HSE06 run on C38H30Cl2O2P2Ru (space group P-1) finished: calculated min. direct gap = 3.92 eV, bandgap calculated with spin–orbit coupling (SOC) = 3.92 eV
HSE06 run on SrMgZn2F8 (space group Cmmm) finished: calculated min. direct gap = 7.36 eV, bandgap calculated with spin–orbit coupling (SOC) = 7.27 eV
r²SCAN+rVV10 run on K3ScCl6 (space group R-3) finished: calculated min. direct gap = 4.66 eV
HSE06 run on YTaPd2Sn2 (space group Pmn2_1) finished: calculated min. direct gap = 0.64 eV, bandgap calculated with spin–orbit coupling (SOC) = 0.48 eV, calculated Eg^dir (with SOC) = 0.65 eV
r²SCAN+rVV10 run on C10H13Cl3N4Ni (space group Cc) finished: calculated min. direct gap = 1.58 eV
r²SCAN+U run on CsTi(SO4)2 (space group P-1) finished: calculated min. direct gap = 1.84 eV
HSE06 run on Na2TlMnO4 (space group P2/m) finished: calculated min. direct gap = 1.98 eV, bandgap calculated with spin–orbit coupling (SOC) = 1.98 eV
HSE06 run on Yb3OSF5 (space group Pm) finished: calculated min. direct gap = 2.17 eV
r²SCAN+rVV10 run on RbNaGe2As2 (space group P3m1) finished: calculated min. direct gap = 0.63 eV
HSE06 run on Ba2Ag(BO3)2 (space group C2/m) finished: calculated min. direct gap = 2.06 eV
HSE06 run on K3ZnB5O10 (space group P21/c) finished: calculated min. direct gap = 6.13 eV, bandgap calculated with spin–orbit coupling (SOC) = 6.10 eV
HSE06 run on BaCu4SeS2 (space group P4/mmm) finished: calculated min. direct gap = 0.76 eV, bandgap calculated with spin–orbit coupling (SOC) = 0.71 eV, calculated Eg^dir (with SOC) = 0.71 eV